Computed values

Within PBE, Cd substituting for Ga (site 2 of 3) in InGa3O6 (R3) (1 in 12) (remark: doubtful: a missing or small moment may come from starting with too little spin, or none) is found to have a net spin moment of the cell of 0.000 μB and a largest spin moment on one atom of 0.000 μB.
Sn substituting for In in Al3InN4 (P-43m) (1 in 4) was studied in PBE (remark: doubtful), where its net spin moment of the cell equals 0.311 μB and its largest spin moment on one atom equals 0.028 μB.
The neutral Mg vacancy (V_Mg) (4-fold site) in Mg2O8Sn3 (P6_3mc) (simulation box of 26 atoms) was studied in PBE+D3, where its net spin moment of the cell equals 2 μB and its largest spin moment on one atom equals 0.619 μB.
Within r²SCAN+D3(BJ)-ATM, Hg replacing In (Hg_In) in As3Cs6In (P2_1/m) (site fraction 1/4) is found to have a net spin moment of the cell of 1 μB and a largest spin moment on one atom of 0.178 μB.
Within PBEsol, C substituting for N (next to 2 Ge and 2 Si) in Ge3Si3N8 (R-3m) (12.5% C) (remark: doubtful: the moment doesn't fit the electron count, so bands are partly filled on this k-mesh) is found to have a net spin moment of the cell of 0.805 μB and a largest spin moment on one atom of 0.261 μB.
Within AM05, N replacing O (N_O) in O2Zr (P-3m1) (doped with 16.7% nitrogen) is found to have a net spin moment of the cell of 1 μB and a largest spin moment on one atom of 0.611 μB.
Within PBEsol, the neutral Hf vacancy (V_Hf) in zincblende CHf (F-43m) (simulation box of 32 atoms) (remark: doubtful: the moment doesn't fit the electron count, so bands are partly filled on this k-mesh) is found to have a net spin moment of the cell of 2.175 μB and a largest spin moment on one atom of 0.153 μB.
Within PBE+D3, Bi substituting for Mg in akimotoite (MgSiO3) (R-3) (1 in 8) is found to have a net spin moment of the cell of 1 μB and a largest spin moment on one atom of 0.506 μB.
Within LDA, the neutral O vacancy (V_O) (next to 2 Nb) in AlNbO6Pb2 (P4/mmm) (simulation box of 40 atoms) (remark: doubtful: the moment doesn't fit the electron count, so bands are partly filled on this k-mesh) is found to have a net spin moment of the cell of 0.518 μB and a largest spin moment on one atom of 0.029 μB.
Bi replacing S (Bi_S) in ordered Li2S0.5Se0.5 (R-3m) (site fraction 1/4) was studied in PBEsol (remark: doubtful), where its net spin moment of the cell equals 0.926 μB and its largest spin moment on one atom equals 0.210 μB.
The neutral Al vacancy (V_Al) in Al2In5N7 (C2) (simulation box of 28 atoms) was studied in LDA, where its net spin moment of the cell equals 3 μB and its largest spin moment on one atom equals 0.732 μB.
Bi replacing Ti (Bi_Ti) in ordered Zr0.5Ti0.5O2 (I-4m2) ((001)-oriented, in-plane biaxial strain of -1%, 1 of 5 sites doped) was studied in LDA, where its net spin moment of the cell equals 0.999 μB and its largest spin moment on one atom equals 0.240 μB.
The neutral N vacancy (V_N) (next to 2 Al and 2 B) in AlB2GaN4 (Amm2) (simulation box of 32 atoms) was studied in r²SCAN+rVV10, where its net spin moment of the cell equals 1 μB and its largest spin moment on one atom equals 0.170 μB.
O replacing N (O_N) in B2NP (P-4m2) (site fraction 1/8) was studied in r2SCAN (remark: doubtful), where its net spin moment of the cell equals 0.260 μB and its largest spin moment on one atom equals 0.043 μB.
The neutral Ge vacancy (V_Ge) in cubic GeMg2 (simulation box of 24 atoms) was studied in PBE+D3(BJ) (remark: doubtful: the moment doesn't fit the electron count, so bands are partly filled on this k-mesh), where its net spin moment of the cell equals 0.814 μB and its largest spin moment on one atom equals 0.025 μB.
Within revPBE, the neutral In vacancy (V_In) in InRb3S3 (C2/m) (simulation box of 28 atoms) is found to have a net spin moment of the cell of 1 μB and a largest spin moment on one atom of 0.411 μB.
Within r2SCAN, ClHf4S5Se2 (Cm) (two solute atoms near each other) (remark: doubtful: the moment doesn't fit the electron count, so bands are partly filled on this k-mesh) is found to have a net spin moment of the cell of 0.667 μB and a largest spin moment on one atom of 0.044 μB.
Neutral As on the In site (As_In) in AsIn (P3m1) (simulation box of 36 atoms) was studied in LDA (remark: doubtful), where its net spin moment of the cell equals 0.224 μB and its largest spin moment on one atom equals 0.038 μB.
Ca replacing Y (Ca_Y) (site 1 of 3) in LaO6Y3 (P3m1) (site fraction 1/12) was studied in PBE, where its net spin moment of the cell equals 0.950 μB and its largest spin moment on one atom equals 0.173 μB.
The neutral Si vacancy (V_Si) (site 4 of 5) in ordered Ge0.375Si0.625 (P3m1) (simulation box of 32 atoms) was studied in vdW-DF-C09, where its net spin moment of the cell equals 0.001 μB and its largest spin moment on one atom equals 0.000 μB.
Si replacing P (Si_P) (next to 1 Ga and 3 In) in AlGa2In2P5 (R3m) (doped with 5% silicon) was studied in r2SCAN (remark: doubtful: the moment doesn't fit the electron count, so bands are partly filled on this k-mesh), where its net spin moment of the cell equals 0.557 μB and its largest spin moment on one atom equals 0.088 μB.
Within r²SCAN+D3(BJ), Bi substituting for Te (next to 2 Cd, 1 Mg and 1 Zn) in MgCd2ZnTe4 (Amm2) (1 in 16) (remark: doubtful: the moment doesn't fit the electron count, so bands are partly filled on this k-mesh) is found to have a net spin moment of the cell of 0.752 μB and a largest spin moment on one atom of 0.135 μB.
Ru replacing In (Ru_In) in AlIn2P3 (I-4m2) (site fraction 1/10) was studied in LDA (remark: doubtful: the moment doesn't fit the electron count, so bands are partly filled on this k-mesh), where its net spin moment of the cell equals 0.531 μB and its largest spin moment on one atom equals 0.234 μB.
Within PBE, the neutral Ba vacancy (V_Ba) in Ba2LaO6Ta (R-3) (simulation box of 40 atoms) is found to have a net spin moment of the cell of 2.001 μB and a largest spin moment on one atom of 0.168 μB.